First-principles data

When a film of TiSi2(010) (Cmcm) on GeS(001) (Pnma) is calculated with r2SCAN+rVV10 with HSE06 band edges (remark: this method failed a lab check: a barrier's change between two metals on one substrate), the φ_Bn is 0.787 eV and the φ_Bp is 0.901 eV.

When FeF2(001) (P42/mnm) with a HfN(100) (Fm-3m) overlayer is calculated with r2SCAN+rVV10, the smallest cross-interface atomic separation is 2.05 Å and the interface dipole Δ is -1.27 eV.